{"compound": "Ni3Al", "space_group": "Pmmn", "system": "(100) surface, 4.0 Å film", "method": "hybrid DFT (HSE06)", "computed band gap [eV]": 0.00, "measured": "bulk Ni3Al (phase not stated): band gap = 0 eV (metallic, no gap)"}
{"compound": "Fe₃Co₄NiB₄", "space_group": "Amm2, No. 38", "system": "copper substitutional on cobalt (Cu_Co) (next to 4 B, 2 Co and 9 Fe), on 1 of 12 sublattice sites", "method": "DFT-LDA", "remark": "doubtful: it includes the strain energy of another functional's geometry", "substitutional energy [eV]": 0.96}
{"compound": "LiCe₂O₃H", "space_group": "Immm, No. 71", "system": "(1 0 0) surface, thickness t = 5.2 Å", "method": "DFT (PBEsol)", "separation of the film's two opposite outermost atomic planes [Å]": 4.386, "closest atom–atom distance [Å]": 1.839}
{"compound": "YScNb₂O₈", "space_group": "I-4, No. 82", "method": "hybrid DFT (HSE06)", "computed band gap [eV]": 5.09}
{"compound": "ScMnGe", "space_group": "P-62m, No. 189", "method": "DFT (r2SCAN)", "N(E) within ~0.2 eV of E_F [states/eV per atom]": 0.573, "electron spin polarization in an energy window around E_F [%]": -26.82, "max. atomic spin moment m_s [Bohr magnetons]": 3.798}
{"compound": "CaCuO₂", "space_group": "P4/mmm, No. 123", "method": "MS-PBEl", "N(E) within ~0.4 eV of E_F [states/eV per atom]": 0.168}
{"compound": "Hf₂Zr₂NbN₅", "space_group": "I4mm, No. 107", "method": "vdW-DF3-opt1", "remark": "doubtful: it includes the strain energy of another functional's geometry", "enthalpy of formation [eV/atom]": -1.88}
{"compound": "Zr₂TiNbN₄", "space_group": "P4mm, No. 99", "system": "(1 1 0) surface, thickness t = 11.1 Å", "method": "DFT (PBEsol)", "E_surf [J/m2]": 1.38}
{"compound": "TiBi₂", "space_group": "Fddd, No. 70", "method": "r2SCAN+D3(BJ)-ATM", "enthalpy of formation [eV/atom]": -0.19}
{"compound": "Cu₅NiSe₈", "space_group": "F-43m, No. 216", "method": "DFT (PBEsol)", "volume per atom [A^3/atom]": 18.4}
{"compound": "TaReSi", "space_group": "P31m, No. 157", "system": "vanadium substitutional on tantalum, on 1 of 9 sublattice sites", "method": "DFT (r2SCAN)", "lattice constant a [Å]": 6.814, "length of lattice vector c [Å]": 3.270, "mean distance between the dopant and its 11 nearest neighbours [Å]": 2.753, "lattice volume change on a per-atom basis [%]": -0.865}
{"compound": "Ag₂HgGeS₂Se₂", "space_group": "Fmm2, No. 42", "system": "chlorine substitutional on selenium (Cl_Se), on 1 of 8 sublattice sites", "method": "hybrid DFT (HSE06)", "remark": "doubtful: it includes the strain energy of another functional's geometry", "substitutional energy [eV]": 0.34}
{"compound": "Si₇C₃", "space_group": "I-4m2, No. 119", "system": "neutral silicon monovacancy (V_Si) (site 3 of 4), 50-atom host supercell", "method": "DFT (r2SCAN)", "remark": "doubtful: the result may have an error that comes from the set-up or the analysis", "average outward breathing displacement of the defect's nearest neighbours [Å]": -0.032}
{"compound": "CsClF", "space_group": "I4/mmm, No. 139", "system": "(1 1 0) surface, thickness t = 9.0 Å", "method": "SOGGA", "valence band maximum below the vacuum level [eV]": 5.92}
{"compound": "CdHg3S2Te2", "space_group": "Amm2", "system": "neutral S-on-Hg antisite (site 2 of 2), 32-atom cell", "method": "DFT-LDA", "computed HOMO-LUMO gap [eV]": 0.021}
{"compound": "Ti₃Pd₂", "space_group": "P4/mmm, No. 123", "system": "(1 1 0) surface, thickness t = 8.0 Å", "method": "DFT (PBEsol)", "remark": "doubtful: two programs disagree under PBEsol", "max. atomic spin moment m_s [Bohr magnetons]": 0.000}
{"compound": "Sc₄Ni₂GaGe₄", "space_group": "C2/m, No. 12", "system": "(1 1 0) surface, thickness t = 7.6 Å", "method": "DFT (r2SCAN)", "E_surf [J/m2]": 1.78}
{"compound": "InGa₂AsSb₂", "space_group": "Cm, No. 8", "system": "(0 1 0) surface, thickness t = 6.5 Å", "method": "DFT (r2SCAN)", "E_surf [J/m2]": 0.55}
{"compound": "Pt5Cu", "space_group": "P4/mmm", "method": "hybrid DFT (HSE06)", "N(E) within ~0.2 eV of E_F [states/eV per atom]": 1.026}
{"compound": "Rb₂NiBr₄Cl₂", "space_group": "I4/mmm, No. 139", "system": "(1 0 1) surface, thickness t = 11.6 Å", "method": "DFT (PBEsol)", "conduction band minimum below the vacuum level [eV]": 5.68}
{"compound": "Ta₄CoSi", "space_group": "I422, No. 97", "system": "(1 0 0) surface, thickness t = 12.2 Å", "method": "DFT (PBEsol)", "E_surf [J/m2]": 3.34}
{"compound": "body-centered cubic sodium", "method": "WC", "polycrystalline Poisson's ratio ν (Hill average)": 0.317, "measured": "Poisson's ratio = 0.34"}
{"compound": "orthorhombic perovskite lanthanum gallate", "system": "selenium substitutional on gallium (Se_Ga), on 1 of 8 sublattice sites", "method": "hybrid DFT (HSE06)", "lattice constant a [Å]": 5.595, "cell length b [Å]": 7.803, "length of lattice vector c [Å]": 5.572, "mean distance between the dopant and its 6 nearest neighbours [Å]": 2.134, "lattice volume change on a per-atom basis [%]": 3.088}
{"compound": "MgPd₅Ag₄", "space_group": "P4/mmm, No. 123", "system": "(1 0 1) surface, thickness t = 9.3 Å", "method": "HISS", "N(E) within ~0.2 eV of E_F [states/eV per atom]": 0.187}
{"compound": "Fe5Ge3", "space_group": "P63/mcm", "system": "In substituting for Ge, 1 in 12", "method": "DFT (PBEsol)", "substitutional energy [eV]": 1.19}
{"compound": "InAl2P3", "space_group": "R3", "method": "hybrid DFT (HSE06)", "lattice constant a [Å]": 6.859, "length of lattice vector c [Å]": 19.53}
{"compound": "ScZrPd6", "space_group": "P4/mmm", "method": "DFT (r2SCAN)", "remark": "doubtful", "N(E) within ~0.4 eV of E_F [states/eV per atom]": 0.287}
{"compound": "CsRbLiDyBr₆", "space_group": "Pmmm, No. 47", "method": "PET-OMat-S (machine-learned potential)", "remark": "doubtful: the cell and its end members may not have kept one structure", "alloy formation enthalpy from the P4/mmm parent compounds Rb₂LiDyBr₆ and Cs₂LiDyBr₆ [meV/atom]": 0.202}
{"compound": "Nb5Pd4Au", "space_group": "P4/mmm", "method": "r2SCAN+D3(BJ)", "N(E) within ~0.2 eV of E_F [states/eV per atom]": 0.765}
{"compound": "bismuth niobate", "space_group": "Cmc2₁, No. 36", "method": "DFT (r2SCAN)", "computed band gap [eV]": 2.76, "measured": "BiNbO4 (phase not stated): band gap = 3.5 eV"}
{"compound": "Mg₃ZnSn₂O₈", "space_group": "Imm2, No. 44", "system": "neutral tin monovacancy (V_Sn), 28-atom host supercell", "method": "LC-ωPBE", "M_tot per cell [Bohr magnetons]": 4, "max. atomic spin moment m_s [Bohr magnetons]": 0.718}
{"compound": "La₃IrNi₂Zn₃", "system": "thin film exposing the (10-10) face, film thickness ~12 Å, plane indexed on the ordered lattice, Sm replacing the outermost La atoms", "method": "DFT (PBEsol)", "average nearest-neighbor distance [Å]": 2.680, "vertical height h between the lowest and highest atoms [Å]": 11.08, "nearest-neighbour distance from a substitution site to the rest of the slab [Å]": 2.847}